When a C atom (in C8H20N2Si; bonded to N and 3 C; C-N 1.51 Å, C-C 1.52 to 1.53 Å) of reacted SiH2(NHtBu)2 (split into C8H20N2Si (on Ir) and 2 × H (on Ir)) on bare (111)-oriented iridium surface (coverage 0.63 × 10¹⁴ cm⁻²) is calculated with PBEsol ΔSCF on r2SCAN+rVV10 geometries (remark: not checked against measurements; other products may be lower), the core-level C 1s binding-energy shift (relative to C bonded to N and 3 C in gaseous SiH2(NHtBu)2, after adding the adsorbate-free surface's work function) is -0.07 eV.
We ran PBEsol ΔSCF on r2SCAN+rVV10 geometries on a C atom (in C2H6N; bonded to 3 H and N; C-N 1.45 Å) of the adsorbed product of the step Hf(NMe2)3* → Hf(NMe2)2* + NMe2* (earlier: Hf(NMe2)4 dissociates at its bond to NMe2) on bare TiN(100) (coverage 0.86 per nm²) (remark: not checked against measurements; the program warned about the relaxation's electronic state; the product may have lower forms; the hole is probably overscreened in this small cell) and found that its core-level C 1s binding-energy shift (relative to C bonded to 3 H and N in gaseous Hf(NMe2)4, a mean over 8 such atoms, after adding the adsorbate-free surface's work function) is -2.76 eV.
We ran PBEsol ΔSCF on r2SCAN+rVV10 geometries on a C atom (bonded to H, 2 C and Hf; one of 10 alike) of intact adsorbed HfCp2Cl2 on hydroxylated monoclinic HfO$_2$($\bar{1}$11) surface (2.3 terminal OH/nm², 2.3 bridging OH/nm²) (coverage 0.76 × 10¹⁴ cm⁻²) (remark: not checked against measurements) and found that its core-level C 1s binding-energy shift (relative to C bonded to H, 2 C and Hf in gaseous HfCp2Cl2) is -0.96 eV.
We ran r2SCAN ΔSCF on r2SCAN+rVV10 geometries on a C atom (bonded to H and 2 C; 3.5 Å above the adsorbate-free surface's top heavy atom) of adsorbed Pt(MeCp)Me3 (with a ligand detached from its metal) on bare AlN(10$\bar{1}$0) surface (coverage 1.08 × 10¹⁴ cm⁻²) (remark: not checked against measurements; partly dissociated, with a bond stretched by over 18%) and found that its core-level C 1s binding-energy shift (relative to C bonded to H, 2 C and Pt in gaseous Pt(MeCp)Me3, 1.43, 1.43 and 2.33 Å from its heavy neighbours) is -0.93 eV, its initial-state part of the C 1s shift (relative to C bonded to H, 2 C and Pt in gaseous Pt(MeCp)Me3, 1.43, 1.43 and 2.33 Å from its heavy neighbours) is 0.07 eV and its final-state (screening) part of the C 1s shift (relative to C bonded to H, 2 C and Pt in gaseous Pt(MeCp)Me3, 1.43, 1.43 and 2.33 Å from its heavy neighbours) is -1.00 eV.
When a C atom (in C7H9O2Si; bonded to H and 2 C; one of 5 alike) of the adsorbed product of the step O-SiPh(OMe)2* + H2O → O-SiPh(OH)(OMe)* + MeOH (earlier: SiPh(OMe)3 binds at O-H and loses OMe as MeOH) on amorphous SiO$_2$ with a surface OH density of 4.1 nm⁻² (coverage 0.69 × 10¹⁴ cm⁻²) is calculated with HSE06 ΔSCF on r2SCAN+rVV10 geometries (remark: not checked against measurements; one small patch, and a learned potential made the glass; the surface is metastable, as it has a lower form; the product may have lower forms), the core-level C 1s binding-energy shift (relative to C bonded to H and 2 C in gaseous SiPh(OMe)3, a mean over 2 such atoms) is -0.33 eV.
We ran RPBE ΔSCF on r2SCAN+rVV10 geometries on a C atom (bonded to 3 H and N; one of 8 alike) of intact adsorbed Hf(NMe2)4 on Ru(0001)-(2×2) with 0.25 ML of O in hcp sites (coverage 0.99 × 10¹⁴ cm⁻²) (remark: not checked against measurements) and found that its core-level C 1s binding-energy shift (relative to C bonded to 3 H and N in gaseous Hf(NMe2)4, a mean over 8 such atoms, after adding the adsorbate-free surface's work function) is -0.83 eV.
We ran PBEsol ΔSCF on r2SCAN+rVV10 geometries on a C atom (bonded to 3 H and C; C-C 1.49 Å) of intact adsorbed acetylacetone (enol) on fluorinated anatase TiO2(101), with 5.2 terminal F and 5.2 bridging F per nm² (coverage 0.86 per nm²) (remark: not checked against measurements; a bond of the surface opens) and found that its C 1s CLS (zero at C attached to 3 H and C in gas-phase acacH, with a heavy-atom bond length of 1.50 Å) is 0.55 eV.
When a C atom (bonded to 3 H and Al; C-Al 1.98 Å) of intact adsorbed AlMe2(OiPr) on hydroxylated monoclinic ZrO$_2$($\bar{1}$11) surface (4.5 bridging OH/nm²) (coverage 0.75 × 10¹⁴ cm⁻²) is calculated with HSE06 ΔSCF on r2SCAN+rVV10 geometries (remark: not checked against measurements; a bond of the surface opens), the core-level C 1s binding-energy shift (relative to C bonded to 3 H and Al in gaseous AlMe2(OiPr), 1.95 Å from its heavy neighbour) is -1.71 eV.
We ran PBEsol ΔSCF on r2SCAN+rVV10 geometries on a C atom (in C2H6In; bonded to 3 H and In; one of 2 alike) of the adsorbed product of the step InMe3 → InMe2* + Me* on bare InAs(110) surface (coverage 0.64 × 10¹⁴ cm⁻²) (remark: not checked against measurements; the product may have lower forms) and found that its C 1s binding energy shift with respect to C bound to 3 H and one In in gaseous trimethylindium is -0.93 eV.
We ran RPBE ΔSCF on r2SCAN+rVV10 geometries on a C atom (in C8H24N4Ta; bonded to 3 H and N; one of 8 alike) of reacted Ta(NMe2)5 (split into C8H24N4Ta (on Rh) and C2H6N (on Rh)) on bare (111)-oriented rhodium surface (coverage 1.01 × 10¹⁴ cm⁻²) (remark: not checked against measurements; other products may be lower; the hole is probably overscreened in this small cell; a charge-transfer final state, so the main line may lie higher) and found that its C 1s XPS chemical shift vs. C bonded to 3 H and N in gas-phase Ta[N(CH3)2]5 (adsorbate-free surface work function added) is 0.43 eV.
When a C atom (bonded to 3 H and Si; one of 3 alike) of intact adsorbed SiMe3(NMe2) on bare InP(110) surface (coverage 0.68 × 10¹⁴ cm⁻²) is calculated with r2SCAN ΔSCF on r2SCAN+rVV10 geometries (remark: not checked against measurements), the C 1s CLS (reference: C bonded to 3 H and 1 Si in gaseous TMSDMA) is -0.19 eV, the C 1s core-level shift in the initial-state approximation, referenced to C bonded to 3 H and Si in gaseous Me3SiNMe2 is 1.10 eV and the electronic relaxation component of the C 1s core-electron binding energy (CEBE) shift from C coordinated by 3 H and one Si in gas-phase N,N-dimethyltrimethylsilylamine is -1.29 eV.
We ran PBEsol ΔSCF on r2SCAN+rVV10 geometries on a C atom (in C11H10Co2O5; bonded to O and Co, and to 3 Co of the surface; one of 3 alike) of the adsorbed product of the step CCTBA → CO* + C11H10Co2O5* (CCTBA dissociates at its Co-C bond) on bare Co(0001) (coverage 1.19 per nm²) (remark: not checked against measurements; the product may have lower forms) and found that its core-level C 1s binding-energy shift (relative to C bonded to O and Co in gaseous CCTBA, a mean over 6 such atoms, after adding the adsorbate-free surface's work function) is -2.50 eV.
When a C atom (bonded to 3 H and C; one of 2 alike) of intact adsorbed AlMe2(OiPr) on bare GaN(10$\bar{1}$0) surface (coverage 1.01 × 10¹⁴ cm⁻²) is calculated with HSE06 ΔSCF on r2SCAN+rVV10 geometries (remark: not checked against measurements; at best metastable, as a reacted form is lower), the C 1s binding energy shift relative to C bonded to 3 H and C in gas-phase AlMe2(OiPr) is -0.80 eV.
When a C atom (bonded to 1 C at 1.46 Å and 3 Si at 1.89 to 1.91 Å; bonded to the added C; 0.3 Å into the 4H-SiC from the interface) at interstitial C (charge -1; spin moment 1 μB; 1.1 Å into the amorphous SiO2 from the interface) in a stack of SiO2 on 4H-SiC(1-100) is calculated with HSE06 ΔSCF (remark: atoms' shifts narrowly missed their lab check; one small model of the interface; the mean of any spin-split line; includes a wider rearrangement of the stack; atoms move off their sites), the XPS binding-energy shift of C 1s from the same atom's defect-free value is -1.19 eV.
We ran PBEsol ΔSCF on r2SCAN+rVV10 geometries on a C atom (in C5MoO5; bonded to O and Mo; one of 2 alike) of the adsorbed product of the step Mo(CO)6 → Mo(CO)5* + CO* on bare (110)-oriented tantalum surface (coverage 0.81 × 10¹⁴ cm⁻²) (remark: not checked against measurements; the product may have lower forms) and found that its C 1s core-level shift (work function of the adsorbate-free surface added) with respect to C bound to O and Mo in gaseous molybdenum hexacarbonyl is -2.72 eV.
When a C atom (in C2H4; bonded to 2 H and C, and to C of the surface) of reacted C2H4 (turned into C3H7 (with CH3 from the slab, on Si)) on CH$_3$–Si(111) with 100% coverage of the atop sites (coverage 0.87 × 10¹⁴ cm⁻²) is calculated with r2SCAN ΔSCF on r2SCAN+rVV10 geometries (remark: not checked against measurements; other products may be lower), the C 1s binding energy shift relative to C bonded to 2 H and C in gas-phase C$_2$H$_4$ is -1.90 eV, the initial-state contribution to the C 1s core-level shift relative to C bonded to 2 H and C in gas-phase C$_2$H$_4$ is -0.04 eV and the core-hole screening contribution to the C 1s binding energy shift with respect to C bound to 2 H and another C in gaseous C$_2$H$_4$ is -1.86 eV.
We ran RPBE ΔSCF on r2SCAN+rVV10 geometries on a C atom (in C4H9S; bonded to 2 H and 2 C; one of 2 alike) of reacted BuSH (split into C4H9S (on W) and H (on W)) on bare (110)-oriented tungsten surface (coverage 0.88 × 10¹⁴ cm⁻²) (remark: not checked against measurements; other products may be lower) and found that its core-level C 1s binding-energy shift (relative to C bonded to 2 H and 2 C in gaseous BuSH, the higher in binding energy of 2 such, after adding the adsorbate-free surface's work function) is -1.12 eV.
When a C atom (bonded to 3 H and O) of intact adsorbed MeOH on hydroxylated α-Al$_2$O$_3$(0001) surface with 5.1 terminal and 5.1 bridging OH groups per nm² (coverage 0.73 × 10¹⁴ cm⁻²) is calculated with PBEsol ΔSCF on r2SCAN+rVV10 geometries (remark: not checked against measurements; a bond of the surface opens), the C 1s XPS chemical shift from C bound to 3 H and one O in gaseous methanol is 0.36 eV.
We ran PBEsol ΔSCF on r2SCAN+rVV10 geometries on a C atom (in C8H26N4Sn; bonded to 3 H and N; one of 8 alike) of reacted Sn(NMe2)4 (turned into C8H26N4Sn (with H2 from the slab, on Ge)) on Si$_{0.5}$Ge$_{0.5}$(100) with Si–OH and Ge–H on every dimer, alternating sides along the dimer row (coverage 0.82 × 10¹⁴ cm⁻²) (remark: not checked against measurements; one random arrangement of the alloy; other products may be lower) and found that its ΔBE(C 1s) relative to C bound to 3 H and N in TDMASn vapor is -0.94 eV.
We ran HSE06 ΔSCF on r2SCAN+rVV10 geometries on a C atom (bonded to H and 2 C) of intact adsorbed hexafluoroacetylacetone (enol) on hydroxyl-terminated wurtzite ZnO(0001) with bridging OH at a surface density of 5.6 nm⁻² (coverage 0.92 × 10¹⁴ cm⁻²) (remark: not checked against measurements; the slab has an unscreened polarization field; a bond of the surface opens) and found that its ΔBE(C 1s) vs. C bonded to H and 2 C in Hhfac(g) is -4.42 eV.
We ran r2SCAN ΔSCF on r2SCAN+rVV10 geometries on a C atom (bonded to H, 2 C and Hf; one of 5 alike) of intact adsorbed HfCp(NMe2)3 on bare Cu$_2$O(111) surface (coverage 0.81 × 10¹⁴ cm⁻²) (remark: not checked against measurements; another termination may be more stable; the surface is metastable, as it has a lower form; partly dissociated, with a bond stretched by over 18%; less sure, as electrons probably drifted into a level that the hole pulls down) and found that its BE(C 1s) − BE(C 1s of C bonded to H, 2 C and Hf in gaseous HfCp(NMe2)3) is 0.27 eV and its C 1s CLS, final-state (screening) term, relative to C bonded to H, 2 C and Hf in gaseous HfCp(NMe2)3 is -1.14 eV.
We ran RPBE ΔSCF on r2SCAN+rVV10 geometries on a C atom (in C2H5; bonded to 2 H and C, and to Pd of the surface; one of 2 alike) of reacted GaEt3 (split into C2H5Ga (on Pd) and 2 × C2H5 (on Pd)) on bare (111)-oriented palladium surface (coverage 0.95 × 10¹⁴ cm⁻²) (remark: not checked against measurements; other products may be lower) and found that its core-level C 1s binding-energy shift (relative to C bonded to 2 H, C and Ga in gaseous GaEt3, after adding the adsorbate-free surface's work function) is -1.14 eV.
We ran r2SCAN ΔSCF on r2SCAN+rVV10 geometries on a C atom (in a molecule with no bond to the surface; bonded to 3 H and N; one of 2 alike) of intact adsorbed SiMe3(NMe2) on amorphous Si$_3$N$_4$ slab terminated by NH$_2$ (4.3 nm⁻²) and NH (4.3 nm⁻²) (coverage 0.86 × 10¹⁴ cm⁻²) (remark: not checked against measurements; one small patch, and a learned potential made the glass; the surface is metastable, as it has a lower form) and found that its C 1s CLS (reference: C bonded to 3 H and 1 N in gaseous TMSDMA) is -0.95 eV, its C 1s core-level shift in the initial-state approximation, referenced to C bonded to 3 H and N in gaseous Me3SiNMe2 is 0.14 eV and its electronic relaxation component of the C 1s core-electron binding energy (CEBE) shift from C coordinated by 3 H and one N in gas-phase N,N-dimethyltrimethylsilylamine is -1.09 eV.
We ran PBEsol ΔSCF on r2SCAN+rVV10 geometries on a C atom (in C6H16NSi; bonded to H, N and 2 C; one of 2 alike) of reacted SiH3(NiPr2) (split into C6H16NSi (on O) and H (on Mo)) on Mo(110), with half a layer of O in threefold hollows (2×1) (coverage 0.89 per nm²) (remark: not checked against measurements; other products may be lower; the hole is probably overscreened in this small cell) and found that its core-level C 1s binding-energy shift (relative to C bonded to H, N and 2 C in gaseous SiH3(NiPr2), after adding the adsorbate-free surface's work function) is -0.39 eV.
When the Sc$_\text{Si}$-Si$_\text{C}$ complex in 4H-SiC [No. 186] (4H polytype, charge +3, on the Si site with 4 C at 1.88 to 1.89 Å and the C site with 4 Si at 1.89 Å, atom: C with 5 Si at 1.91 to 2.00 Å, 1.9 Å from the defect) is calculated with HSE06 ΔSCF on r2SCAN geometries (remark: such values missed their lab check), the C 1s BE shift referenced to the same crystallographic site in the pristine host is 2.11 eV and the C 1s XPS chemical shift vs. the mean of all carbon sites in the defect-free crystal is 2.13 eV.